DFT results

* thermal ALD of molybdenum films on Mo(110) from MoF6, with N2H4 as the second reactant, doses: 10 Pa for 2 s then 100 Pa for 10 s, with 5 s purges: a mean-field microkinetic model on r²SCAN+rVV10//rev-vdW-DF2 (worse than guessing on published processes) (remark: this model missed its lab check; saturation is unsure, as dense layers rebuild the surface; no growth of Mo, with solid MoN favoured; that may be false, as this functional puts deposition too far uphill) net Mo gain per ALD cycle at a substrate temperature of 200 °C 0.00 atoms/nm², net Mo gain per ALD cycle at a substrate temperature of 300 °C 0.00 atoms/nm², net Mo gain per ALD cycle at a substrate temperature of 400 °C 0.00 atoms/nm²